Within HSE06, HfAu4 in I4/m is found to have a ΔEf of -0.41 eV/atom. CdMg4SSe4 in Imm2 was studied in PET-OMAD-S (machine-learned potential), where its ΔEf equals -1.12 eV/atom. MgLaAg2Hg2 in P-3m1 was studied in PBEsol, where its ΔEf equals -0.33 eV/atom. ordered Hf0.75Ti0.25N in P4/mmm was studied in optB88-vdW, where its ΔEf equals -1.95 eV/atom. Within optB88-vdW, Ba2In2O5 in P4/mmm (remark: doubtful: it includes the strain energy of another functional's geometry) is found to have a ΔEf of -2.30 eV/atom. K2CdGeS4 in I-4 was studied in HSE06, where its ΔEf equals -0.96 eV/atom. Within PBEsol, HfTaTi2N4 in Cmmm is found to have a ΔEf of -1.71 eV/atom. Within PET-MAD-S 1.6 (machine-learned potential), RbAgCaH4 in I4mm is found to have a ΔEf of -0.03 eV/atom. Within MACE-MPA-0 (machine-learned potential), NaLi2N in I-4m2 is found to have a ΔEf of -0.16 eV/atom. BeHgZn3S3Te2 in Cm was studied in PBEsol, where its ΔEf equals -0.51 eV/atom. BeZn2SeTeS in Cm was studied in PBEsol, where its ΔEf equals -0.61 eV/atom. SrNiCuZn in R3m was studied in MACE-MPA-0 (machine-learned potential), where its ΔEf equals -0.19 eV/atom. Within rMS-RPBEl, NbTe in P63/mmc is found to have a ΔEf of -0.17 eV/atom. Within SevenNet-0 (machine-learned potential), AuGe2SiP4 in Fmm2 is found to have a ΔEf of -0.12 eV/atom. Within PBEsol, TiVRu2N2 in Imm2 is found to have a ΔEf of -0.61 eV/atom. Ba2FeTaO6 in Fm-3m was studied in rev-vdW-DF2 (remark: not the ground state; doubtful: it includes the strain energy of another functional's geometry), where its ΔEf equals -2.82 eV/atom. Within HSE06, MgCdZn in Imma is found to have a ΔEf of -0.04 eV/atom. Within AM05, geikielite (MgTiO3) is found to have a ΔEf of -3.11 eV/atom. In experiments on MgTiO3 (R-3), the formation enthalpy is -1573.6 kJ/mol. YAlO3 in R32 was studied in MS1, where its ΔEf equals -3.26 eV/atom. As measured, YAlO3 (perovskite, Pnma) has a formation enthalpy of -1813.4 kJ/mol (298 K). SrZrO2Se in P4mm was studied in r²SCAN, where its ΔEf equals -3.08 eV/atom. RbLiCdTe2 in I-4m2 was studied in LDA, where its ΔEf equals -0.87 eV/atom. Within PBEsol, TaCuRhZn in I-4m2 is found to have a ΔEf of -0.20 eV/atom. HfSnSi2O8 in I-4m2 was studied in r²SCAN, where its ΔEf equals -2.88 eV/atom. ZnPt2In in Pmm2 was studied in BEEF-vdW, where its ΔEf equals -0.41 eV/atom.